[r2SCAN+rVV10] Sr(XeF₂)₃(PF₆)₂ in C2/m: volumetric mass density = 3.92 g/cm^3
[r2SCAN with spin–orbit coupling] RaTe₂ in I4/mcm: valence-band spin splitting Δv = 0.00 meV, k-linear spin-splitting coefficient of the valence band = 0.00 eV Å, spin-orbit-induced spin splitting in the conduction band = 0.00 meV, conduction-band spin-splitting coefficient α = 0.00 eV Å
[r2SCAN+rVV10] CsCuZrBr₆ in C2: mean Bader effective charge QB of Cs = 0.88 e, mean Bader effective charge QB of Cu = 0.56 e, mean Bader effective charge QB of Zr = 2.24 e, mean Bader effective charge QB of Br = -0.61 e
[r2SCAN+U shifted to the HSE06 gap] Sr₄FeSbO₈ in Cmmm: direct optical absorption onset E_onset at 1 μm⁻¹ = 3.70 eV, theoretical absorption onset energy minus bandgap = 0.07 eV, direct optical absorption onset E_onset at 10 μm⁻¹ = 4.59 eV, α at 589 nm (direct transitions only) = 0.00 per μm, maximum theoretical PV efficiency for a 0.5-micrometer-thick absorber (direct absorption only) = 0.4 %